Calculated properties

BEEF-vdW (VASP) gives O2 on monolayer palladium supported on platinum (111) at an oxygen coverage of 3/8 monolayer (oxygen placed away from the pair) a O2 dissociation barrier of 0.58 eV, a O2 dissociative adsorption energy of -0.30 eV and a work function before O2 arrives of 6.34 eV.
PET-MAD (a learned potential) gives O2 on a monolayer of Rh on Ir(111) at -3% strain, with oxygen at 3/8 ML, beside the pair a O2 dissociation barrier of 0.00 eV and a O2 dissociative adsorption energy of -3.55 eV.
the mean of r2SCAN and BEEF-vdW gives O2 on clean Pt(111) under +2% strain a O2 dissociation barrier of 0.00 eV, a O2 dissociative adsorption energy of -2.42 eV and a work function before O2 arrives of 5.71 eV.
PET-MAD (a learned potential) predicts that O2 on the (111) face of palladium with 3/8 of a monolayer of O adatoms at sites neighboring the pair has a O2 dissociation barrier of 0.00 eV and a O2 dissociative adsorption energy of -1.79 eV.